Relaxed structures from a DFT study of a Ge dangling bond (backed by three Ge) near the interface of HfO2 on Ge(001)

They can include metastable forms and reference structures, such as a clean host or a free molecule. Learned potentials proposed many of the starting structures, and made any amorphous part.

A reaction's end (Ge88H5Hf37O87, net moment 1 μB), relaxed in HSE06:
217
Lattice="11.3521 0 0 0 11.3521 0 -0.0988 -0.4446 27.7928" pbc="T T T"
Ge 11.05 8.846 0.431
Ge 0.422 2.461 0.486
Ge 5.866 7.961 0.522
Ge 2.686 0.053 0.62
Ge 3.362 5.01 0.636
Ge 8.157 5.539 0.561
Ge 8.743 0.04 0.678
Ge 5.152 3.244 0.687
Ge 9.825 7.066 1.672
Ge 7.095 9.812 1.717
Ge 1.513 4.111 1.932
Ge 4.223 1.384 1.951
Ge 4.216 6.894 1.966
Ge 1.306 9.906 1.965
Ge 10.113 1.437 2.064
Ge 6.955 4.108 2.082
Ge 11.295 5.605 3.117
Ge 5.672 11.217 3.204
Ge 2.767 8.407 3.266
Ge 8.482 8.426 3.251
Ge 8.521 2.757 3.38
Ge 2.794 2.685 3.454
Ge 5.641 5.601 3.492
Ge 0.007 11.267 3.505
Ge 7.091 1.249 4.698
Ge 9.944 4.245 4.712
Ge 1.356 6.952 4.655
Ge 4.239 9.834 4.676
Ge 4.217 4.126 4.825
Ge 7.095 7.057 4.784
Ge 9.871 9.799 4.766
Ge 1.415 1.319 4.905
Ge 5.679 2.676 6.142
Ge 2.763 5.566 6.144
Ge 11.311 8.347 6.117
Ge 11.296 2.776 6.189
Ge 8.505 5.61 6.161
Ge 5.63 8.438 6.162
Ge 2.857 11.207 6.197
Ge 8.464 11.224 6.171
Ge 7.086 4.132 7.538
Ge 1.386 9.759 7.533
Ge 4.273 1.291 7.605
Ge 9.88 1.313 7.579
Ge 1.377 4.177 7.609
Ge 4.199 6.982 7.554
Ge 9.914 6.986 7.615
Ge 7.062 9.827 7.606
Ge 5.627 5.531 8.935
Ge 11.294 11.163 8.921
Ge 5.667 -0.127 9.037
Ge 2.813 2.725 8.968
Ge 8.481 2.744 8.998
Ge 11.308 5.562 9.044
Ge 2.759 8.355 8.986
Ge 8.502 8.421 9.015
Ge 1.368 1.239 10.285
Ge 7.075 6.944 10.342
Ge 7.093 1.316 10.426
Ge 4.214 4.156 10.41
Ge 4.2 9.767 10.364
Ge 9.921 4.115 10.459
Ge 1.329 7.002 10.479
Ge 9.943 9.81 10.485
Ge 2.76 -0.149 11.714
Ge 5.603 8.31 11.731
Ge -0.02 2.566 11.776
Ge 5.622 2.704 11.802
Ge 2.722 5.526 11.822
Ge 8.522 5.622 11.822
Ge 8.553 -0.059 11.852
Ge -0.04 8.393 12.009
Ge 7.016 9.844 13.04
Ge 4.124 1.281 13.132
Ge 7.148 4.069 13.137
Ge 1.322 4.044 13.188
Ge 4.141 6.944 13.205
Ge 1.434 9.914 13.333
Ge 9.971 1.263 13.414
Ge 9.906 6.951 13.486
Ge 10.735 4.818 14.426
Ge 5.795 5.624 14.361
Ge 5.491 11.12 14.413
Ge 8.123 8.31 14.545
Ge 2.599 2.475 14.623
Ge 8.921 3.164 14.555
Ge 3.166 8.731 14.578
O 6.707 7.167 14.766
Ge 0.231 0.067 14.913
O 4.415 9.924 15.246
H 6.297 0.485 15.518
O 1.458 1.316 15.517
O 3.55 2.784 16.047
O -0.02 4.391 16.06
O 5.723 5.223 16.096
H 0.927 4.58 16.152
O 2.656 8.368 16.188
O 7.928 8.78 16.249
O 8.584 3.018 16.287
O 2.861 5.455 16.284
O 10.914 10.751 16.375
O 8.419 5.915 16.731
Hf 6.592 7.108 16.916
O 0.15 7.799 16.937
O 4.305 0.558 17.379
Hf 1.923 6.839 17.404
O 4.902 7.912 17.376
O 2.151 10.627 17.366
O 8.157 0.488 17.53
O 5.79 2.992 17.505
Hf 4.022 4.312 17.454
Hf 4.063 9.722 17.543
Hf 7.499 4.19 17.556
Hf 2.422 1.263 17.657
H 10.473 3.949 17.832
Hf 6.184 1.048 17.935
Hf 0.45 9.61 17.917
O 6.112 10.271 17.864
O 2.26 3.272 18.056
Hf 8.165 9.854 18.125
O 0.319 5.737 18.189
Hf 9.879 6.837 18.151
O 9.897 8.85 18.391
O 6.001 5.573 18.465
O 0.432 1.153 18.562
Hf 9.688 1.47 18.596
O 7.682 7.719 18.572
O 10.544 3.509 18.7
O 2.922 5.59 18.834
O 2.072 8.316 18.792
O 8.045 2.719 18.99
O 8.515 5.228 19.049
Hf 1.092 4.269 19.296
O 9.704 11.03 19.375
O 4.013 9.896 19.591
O 2.822 1.106 19.746
O 5.733 0.875 19.849
O 4.259 3.691 19.848
O 0.85 10.198 19.86
Hf 6.922 6.464 20.002
O 10.225 6.798 20.112
O 7.556 10.074 20.075
Hf 9.053 3.914 20.539
Hf 0.927 0.807 20.587
O 5.968 8.12 20.601
O 9.995 1.914 20.687
Hf 2.431 9.082 20.724
Hf 5.659 10.213 20.727
O 1.164 2.869 20.796
Hf 3.511 5.42 20.812
Hf 4.405 2.028 20.87
O 1.396 5.467 20.938
Hf 9.191 10.325 21.212
O 3.38 7.333 21.323
O 7.875 5.371 21.405
O 5.42 5.759 21.528
O 10.548 4.521 21.721
Hf 10.892 6.735 21.937
O 9.39 8.533 22.026
O 1.952 10.851 22
O 0.845 8.354 22.084
O 4.115 9.517 22.094
O 10.811 -0.107 22.168
O 8.114 3.059 22.193
O 5.369 0.298 22.297
O 8.21 0.211 22.417
O 3.194 1.735 22.458
O 5.367 3.085 22.457
O 3.073 4.348 22.464
Hf 5.137 7.721 22.453
Hf 1.042 3.992 22.557
Hf 9.606 1.804 22.815
Hf 6.715 4.502 22.844
O 6.715 9.244 22.796
Hf 3.561 -0.127 23.33
O 0.259 2.171 23.324
O 6.762 6.704 23.448
Hf 0.562 9.897 23.379
O 0.762 5.79 23.512
O 9.556 6.464 23.497
Hf 8.334 8.167 23.794
Hf 6.687 -0.209 23.902
Hf 3.859 3.169 23.917
O 2.362 9.826 24.305
O 4.569 7.47 24.376
O 10.303 9.116 24.436
O 9.533 3.385 24.463
O 9.189 0.956 24.639
O 1.884 3.694 24.592
O 4.946 4.723 24.595
O 4.926 10.437 24.676
O 6.639 1.629 24.835
O 7.374 4.523 24.807
O 3.053 1.382 24.883
O 0.235 -0.061 25.007
O 7.939 9.89 24.981
Hf 1.082 1.787 25.175
Hf 9.353 5.35 25.152
Hf 1.472 5.72 25.441
Hf 6.053 6.283 25.355
O 8.09 6.98 25.558
Hf 3.615 8.845 25.607
Hf 9.717 10.648 25.624
Hf 8.206 2.449 25.686
O 2.152 7.515 25.778
O 11.031 5.676 26.167
O 11.212 2.465 26.647
O 5.205 7.801 26.678
O 2.721 4.898 26.824
H 0.256 8.038 26.901
O 8.495 0.622 27.013
O 8.628 4.106 27
H 5.534 2.415 27.065
O 3.36 9.947 27.251
O 1.528 0.829 27.585
O 6.652 6.029 27.626
O 9.864 9.813 27.59

A reaction's end (Ge88H3Hf37O86, net moment 1 μB), relaxed in HSE06:
214
Lattice="11.3521 0 0 0 11.3521 0 -0.0988 -0.4446 27.7928" pbc="T T T"
Ge 11.076 8.832 0.426
Ge 0.419 2.476 0.492
Ge 8.185 5.538 0.516
Ge 5.885 7.973 0.488
Ge 2.709 0.055 0.602
Ge 8.764 0.008 0.656
Ge 5.132 3.262 0.679
Ge 3.322 5.037 0.679
Ge 9.844 7.049 1.669
Ge 7.097 9.818 1.714
Ge 4.231 1.391 1.95
Ge 10.113 1.426 2.049
Ge 1.497 4.108 1.978
Ge 6.965 4.125 2.047
Ge 4.24 6.92 1.96
Ge 1.318 9.921 1.956
Ge 11.31 5.633 3.163
Ge 8.502 8.436 3.242
Ge 5.692 11.241 3.214
Ge 2.79 8.433 3.264
Ge 8.525 2.769 3.357
Ge 2.812 2.689 3.47
Ge 5.669 5.62 3.474
Ge 0.025 11.284 3.5
Ge 7.104 1.279 4.703
Ge 9.933 4.252 4.72
Ge 1.379 6.995 4.673
Ge 4.248 9.86 4.687
Ge 4.242 4.154 4.815
Ge 7.11 7.076 4.779
Ge 9.889 9.82 4.759
Ge 1.426 1.331 4.914
Ge 2.797 5.601 6.14
Ge -0.014 8.403 6.136
Ge 8.492 -0.095 6.167
Ge 5.701 2.718 6.151
Ge 11.324 2.812 6.197
Ge 8.523 5.647 6.179
Ge 5.656 8.471 6.164
Ge 2.878 11.241 6.221
Ge 4.299 1.335 7.618
Ge 9.896 1.354 7.583
Ge 1.419 4.214 7.608
Ge 7.098 4.176 7.56
Ge 4.213 7.027 7.557
Ge 9.946 7.032 7.622
Ge 1.402 9.815 7.576
Ge 7.086 9.869 7.602
Ge -0.015 -0.086 8.971
Ge 5.699 -0.082 9.039
Ge 2.855 2.779 8.997
Ge 8.515 2.797 9.013
Ge 0.009 5.613 9.033
Ge 5.639 5.592 8.954
Ge 2.794 8.406 9.014
Ge 8.534 8.482 9.02
Ge 7.078 7.023 10.336
Ge 1.405 1.347 10.362
Ge 7.117 1.365 10.427
Ge 9.979 4.18 10.446
Ge 4.226 9.837 10.384
Ge 4.235 4.217 10.453
Ge 1.369 7.035 10.497
Ge 9.954 9.893 10.493
Ge 2.802 -0.075 11.757
Ge 5.68 2.766 11.82
Ge 8.555 5.683 11.753
Ge 5.636 8.391 11.756
Ge 8.586 0.042 11.89
Ge 0.039 2.723 11.866
Ge 2.743 5.577 11.904
Ge 0.003 8.474 11.979
Ge 7.298 4.094 13.105
Ge 7.052 9.921 13.063
Ge 4.158 1.378 13.169
Ge 4.215 6.982 13.235
Ge 1.482 9.932 13.341
Ge 10.051 1.353 13.437
Ge 1.326 4.191 13.392
Ge 9.913 7.016 13.377
Ge 5.924 5.637 14.286
Ge 5.503 -0.171 14.428
Ge 8.188 8.374 14.533
Ge 9.106 3.301 14.606
Ge 3.19 8.732 14.618
Ge 2.612 2.535 14.696
Ge 10.805 5.144 14.692
O 6.785 7.215 14.679
Ge 0.264 0.072 14.917
O 4.369 10.014 15.209
O 1.47 1.333 15.52
H 6.32 0.478 15.561
O 5.887 5.181 15.99
O 3.514 2.817 16.141
O 2.596 8.431 16.211
O 7.981 8.81 16.237
O 8.615 2.997 16.271
O 10.886 10.762 16.337
O 3.018 5.602 16.35
O 8.479 5.921 16.647
Hf 6.573 7.105 16.834
O 0.027 7.867 16.968
O 4.968 8.077 17.135
O 4.314 0.534 17.34
Hf 1.818 6.869 17.389
O 8.083 0.472 17.514
O 5.749 3.012 17.511
Hf 7.452 4.165 17.459
Hf 4.017 9.806 17.53
O 2.075 10.629 17.508
Hf 3.95 4.361 17.561
Hf 2.404 1.288 17.723
O 0.242 5.563 17.786
Hf 6.201 1.089 17.969
Hf 0.245 9.671 18.034
O 2.171 3.307 18.119
Hf 9.844 6.664 18.117
Hf 8.163 9.793 18.16
O 6.086 10.278 18.195
O 5.816 5.615 18.34
Hf 9.712 1.514 18.545
O 7.559 7.705 18.509
O 0.469 1.18 18.575
O 9.84 8.579 18.715
O 8.3 5.247 18.945
O 2.757 5.649 18.885
O 1.823 8.28 18.877
O 9.837 10.86 18.916
O 8.005 2.698 18.96
O 10.428 3.45 18.954
Hf 0.863 4.279 19.271
O 3.926 9.848 19.544
O 2.865 1.111 19.756
O 5.723 0.962 19.86
O 4.231 3.752 19.863
Hf 6.761 6.436 19.91
O 0.647 10.209 20.021
O 10.276 6.097 20.114
O 7.707 10.165 20.133
Hf 9.048 4.024 20.443
O 5.947 8.155 20.514
O 10.037 1.385 20.623
Hf 5.702 10.231 20.551
Hf 0.979 0.842 20.654
Hf 2.398 9.087 20.724
O 1.22 2.871 20.803
Hf 3.385 5.424 20.838
Hf 4.411 2.083 20.901
O 1.239 5.431 21.004
Hf 9.498 10.433 21.015
O 7.844 5.449 21.31
O 3.334 7.345 21.326
O 5.356 5.774 21.453
O 10.437 3.945 21.908
Hf 10.972 6.724 21.912
O 9.517 8.587 21.892
O 8.049 3.033 22.031
O 4.166 9.548 22.014
O 2.005 10.827 21.987
O 0.874 8.309 22.107
O 5.411 0.316 22.219
O 10.908 -0.134 22.346
O 8.347 0.17 22.38
Hf 5.148 7.757 22.39
O 3.198 1.745 22.472
O 5.333 3.145 22.506
O 3.036 4.386 22.524
Hf 1.008 3.892 22.603
Hf 9.651 1.872 22.749
Hf 6.765 4.509 22.739
O 6.741 9.215 22.736
Hf 3.631 -0.131 23.283
O 9.533 6.444 23.344
O 0.335 2.067 23.382
O 6.749 6.696 23.358
Hf 0.599 9.865 23.429
O 0.644 5.727 23.502
Hf 8.376 8.202 23.639
Hf 6.772 -0.209 23.746
Hf 3.845 3.211 23.973
O 4.597 7.496 24.325
O 2.434 9.849 24.287
O 9.514 3.401 24.418
O 10.329 9.062 24.422
O 9.33 0.983 24.627
O 4.985 10.432 24.618
O 1.859 3.695 24.654
O 7.356 4.569 24.699
O 6.746 1.597 24.768
O 4.849 4.729 24.808
O 3.091 1.401 24.907
O 7.982 9.895 24.883
Hf 9.343 5.384 25.048
O 0.305 -0.153 25.119
Hf 1.119 1.722 25.22
Hf 6.066 6.303 25.275
Hf 1.435 5.723 25.434
O 8.111 7.007 25.447
Hf 3.663 8.863 25.559
Hf 9.729 10.622 25.581
Hf 8.274 2.406 25.653
O 2.179 7.514 25.688
O 10.979 5.738 26.131
O 11.195 2.455 26.661
O 5.229 7.809 26.651
O 8.609 4.124 26.938
O 2.546 4.95 26.938
H 0.309 8.022 26.911
O 8.518 0.576 26.993
H 5.503 2.418 27.059
O 3.375 9.945 27.238
O 1.567 0.873 27.609
O 6.713 6.078 27.62
O 9.865 9.764 27.585
